Relaxed structures from a DFT study of interstitial C at the coincidence interface of tetragonal WSi2(110) with N-terminated TiN(111)

They can include metastable forms and reference structures, such as a clean host or a free molecule. Learned potentials proposed many of the starting structures, and made any amorphous part.

A slab (CN36Si52Ti27W26), relaxed in r2SCAN with the first 30 atoms held:
142
Lattice="9.0291 0 0 4.4596 7.8509 0 0 0 35.81" pbc="T T F"
Ti 9.008 3.496 12.332
Ti 1.488 0.871 12.423
Ti 7.527 0.857 12.367
Ti 6.018 3.502 12.382
Ti 4.458 6.132 12.35
Ti 7.488 6.1 12.364
Ti 10.525 6.139 12.375
Ti 4.536 0.872 12.461
Ti 3.003 3.52 12.505
N 0.054 0.028 13.44
N 6.02 0.035 13.446
N 10.409 2.684 13.41
N 3.004 5.223 13.431
N 7.472 7.735 13.411
N 4.603 2.68 13.467
N 8.992 5.24 13.517
N 7.53 2.649 13.585
N 6.009 5.255 13.58
Si 9.947 2.996 15.145
W 7.517 4.397 15.073
Si 7.518 1.8 15.235
Si 5.136 3.008 15.206
Si 5.261 5.669 15.233
Si 9.708 5.662 15.187
Si 7.502 7.181 15.15
W 0.703 0.423 15.442
W 5.338 0.416 15.47
W 2.986 4.462 15.484
Si 2.984 1.752 15.637
Si 12.005 7.001 15.594
N 0.004 0.006 6.504
N 3.014 0.007 6.503
N 6.023 0.007 6.507
N 1.492 2.623 6.504
N 4.501 2.624 6.509
N 7.509 2.622 6.502
N 2.978 5.239 6.507
N 5.985 5.24 6.502
N 8.997 5.24 6.5
Ti 6.004 1.746 7.249
Ti 9.016 1.747 7.241
Ti 4.48 4.364 7.25
Ti 7.491 4.364 7.228
Ti 10.502 4.364 7.243
Ti 5.968 6.983 7.241
Ti 8.979 6.983 7.242
Ti 11.988 6.981 7.25
Ti 2.996 1.747 7.251
N 1.523 0.889 8.785
N 4.514 0.888 8.792
N 7.529 0.887 8.778
N 2.999 3.492 8.793
N 6.004 3.5 8.792
N 9.022 3.5 8.787
N 4.487 6.113 8.779
N 7.495 6.121 8.787
N 10.5 6.115 8.782
Ti 0.012 0.014 9.908
Ti 3.028 0.015 9.899
Ti 6.038 0.016 9.918
Ti 1.509 2.629 9.9
Ti 4.508 2.627 9.926
Ti 7.519 2.622 9.881
Ti 2.988 5.245 9.92
Ti 5.99 5.25 9.88
Ti 9.018 5.254 9.875
N 6.025 1.76 11.137
N 9.027 1.759 11.118
N 4.503 4.373 11.137
N 7.501 4.371 11.124
N 10.514 4.376 11.126
N 5.984 6.986 11.118
N 8.995 6.986 11.127
N 3.016 1.759 11.155
N 12.002 6.991 11.154
Si 8.594 5.018 17.495
Si 6.387 1.12 17.64
W 8.631 2.421 17.616
Si 6.396 3.739 17.562
Si 10.871 3.747 17.636
Si 4.115 5.024 17.645
W 6.354 6.332 17.618
Si 8.615 7.625 17.631
Si 1.861 1.098 17.708
W 4.141 2.425 17.689
W 10.856 6.336 17.699
Si 13.129 7.657 17.68
W 0.749 0.452 19.921
W 5.263 0.458 19.92
Si 3.016 1.771 19.917
Si 7.528 1.774 19.886
Si 5.253 3.073 19.918
Si 9.747 3.07 19.895
W 2.984 4.372 19.918
W 7.499 4.379 19.893
Si 5.247 5.692 19.887
Si 9.744 5.686 19.911
Si 7.471 6.982 19.89
Si 11.973 6.983 19.914
Si 1.868 1.104 22.18
Si 6.388 1.105 22.173
W 4.13 2.426 22.183
W 8.636 2.42 22.174
Si 6.389 3.734 22.164
Si 10.891 3.728 22.175
Si 4.097 5.029 22.176
Si 8.613 5.028 22.188
W 6.357 6.337 22.163
W 10.872 6.336 22.185
Si 8.613 7.654 22.169
Si 13.117 7.651 22.183
W 5.272 0.442 24.421
W 0.756 0.452 24.412
Si 3.002 1.756 24.435
Si 5.24 5.698 24.428
Si 7.483 7.012 24.419
Si 7.515 1.757 24.465
Si 5.253 3.061 24.463
Si 9.754 3.066 24.455
W 2.963 4.385 24.459
W 7.51 4.389 24.451
Si 9.767 5.697 24.486
Si 11.991 7.006 24.502
W 4.149 2.427 26.641
Si 4.125 5.049 26.627
W 6.301 6.38 26.611
Si 1.842 1.061 26.724
Si 6.37 1.083 26.748
W 8.623 2.407 26.653
Si 10.93 3.528 26.748
Si 8.506 5.22 26.669
Si 8.605 7.735 26.732
Si 6.383 3.738 26.819
W 10.857 6.348 26.826
Si 13.123 7.727 26.848
W 9.532 4.324 28.618
Si 5.323 5.575 28.729
W 3.187 4.338 28.758
Si 7.549 2.786 28.932
Si 5.239 2.944 28.939
C 10.728 5.856 29.044
Si 12.135 7.007 29.155

A slab (CN36Si52Ti27W26), relaxed in r2SCAN with the first 30 atoms held:
142
Lattice="9.0291 0 0 4.4596 7.8509 0 0 0 35.81" pbc="T T F"
Ti 9.008 3.496 12.332
Ti 1.488 0.871 12.423
Ti 7.527 0.857 12.367
Ti 6.018 3.502 12.382
Ti 4.458 6.132 12.35
Ti 7.488 6.1 12.364
Ti 10.525 6.139 12.375
Ti 4.536 0.872 12.461
Ti 3.003 3.52 12.505
N 0.054 0.028 13.44
N 6.02 0.035 13.446
N 10.409 2.684 13.41
N 3.004 5.223 13.431
N 7.472 7.735 13.411
N 4.603 2.68 13.467
N 8.992 5.24 13.517
N 7.53 2.649 13.585
N 6.009 5.255 13.58
Si 9.947 2.996 15.145
W 7.517 4.397 15.073
Si 7.518 1.8 15.235
Si 5.136 3.008 15.206
Si 5.261 5.669 15.233
Si 9.708 5.662 15.187
Si 7.502 7.181 15.15
W 0.703 0.423 15.442
W 5.338 0.416 15.47
W 2.986 4.462 15.484
Si 2.984 1.752 15.637
Si 12.005 7.001 15.594
N 0.004 0.006 6.504
N 3.015 0.007 6.503
N 6.024 0.007 6.507
N 1.492 2.623 6.504
N 4.501 2.624 6.509
N 7.509 2.622 6.502
N 2.978 5.239 6.507
N 5.985 5.24 6.502
N 8.997 5.24 6.5
Ti 6.004 1.746 7.249
Ti 9.016 1.747 7.241
Ti 7.492 4.364 7.228
Ti 10.502 4.364 7.243
Ti 5.968 6.983 7.241
Ti 8.979 6.983 7.242
Ti 11.988 6.981 7.25
Ti 2.996 1.747 7.251
Ti 4.481 4.364 7.25
N 1.523 0.889 8.785
N 4.514 0.888 8.792
N 7.529 0.887 8.779
N 2.999 3.493 8.793
N 6.004 3.5 8.792
N 9.022 3.5 8.787
N 4.487 6.113 8.779
N 7.495 6.121 8.787
N 10.5 6.115 8.782
Ti 0.012 0.014 9.907
Ti 3.028 0.015 9.899
Ti 6.038 0.016 9.918
Ti 1.509 2.629 9.9
Ti 4.508 2.627 9.926
Ti 7.519 2.622 9.881
Ti 2.988 5.245 9.92
Ti 5.99 5.25 9.88
Ti 9.018 5.254 9.875
N 6.025 1.76 11.137
N 9.027 1.759 11.118
N 4.503 4.373 11.138
N 7.501 4.371 11.124
N 10.514 4.376 11.126
N 5.984 6.986 11.118
N 8.995 6.986 11.127
N 3.016 1.759 11.155
N 12.002 6.991 11.154
Si 8.595 5.016 17.496
Si 6.388 1.119 17.64
W 8.632 2.419 17.615
Si 6.397 3.737 17.563
Si 10.872 3.746 17.637
Si 4.117 5.023 17.645
W 6.356 6.331 17.616
Si 8.616 7.624 17.632
Si 1.862 1.097 17.708
W 4.143 2.424 17.689
W 10.857 6.335 17.699
Si 13.13 7.656 17.68
W 0.752 0.45 19.92
W 5.266 0.456 19.918
Si 3.017 1.768 19.918
Si 7.53 1.773 19.888
Si 5.256 3.071 19.919
Si 9.748 3.067 19.898
W 2.984 4.37 19.916
W 7.501 4.377 19.891
Si 5.248 5.69 19.887
Si 9.746 5.684 19.912
Si 7.474 6.98 19.89
Si 11.976 6.981 19.914
Si 1.869 1.102 22.191
Si 6.394 1.103 22.18
W 4.134 2.423 22.176
W 8.634 2.422 22.174
Si 6.392 3.732 22.166
Si 10.891 3.722 22.175
Si 4.1 5.026 22.178
Si 8.615 5.023 22.189
W 6.362 6.331 22.161
W 10.876 6.334 22.182
Si 13.119 7.649 22.179
Si 8.618 7.652 22.164
W 5.281 0.434 24.413
W 0.77 0.468 24.393
Si 3.007 1.752 24.427
W 2.962 4.378 24.448
Si 5.241 5.715 24.423
Si 7.486 7.008 24.414
Si 7.537 1.745 24.487
Si 5.26 3.059 24.46
Si 9.749 3.055 24.475
W 7.516 4.375 24.462
Si 9.766 5.687 24.473
Si 12.007 7.005 24.513
W 4.16 2.411 26.625
Si 4.153 5.028 26.58
W 6.293 6.394 26.602
Si 1.823 1.052 26.704
Si 6.372 1.077 26.712
W 8.643 2.396 26.744
Si 8.504 5.247 26.678
Si 8.616 7.728 26.721
Si 10.963 3.542 26.763
Si 6.379 3.771 26.846
W 10.857 6.345 26.774
Si 13.095 7.698 27.185
W 9.517 4.322 28.616
C 12.254 6.628 28.629
W 3.136 4.476 28.741
Si 5.167 5.884 28.752
Si 5.142 2.938 28.897
Si 7.456 2.981 28.968
Si 10.599 6.465 29.424
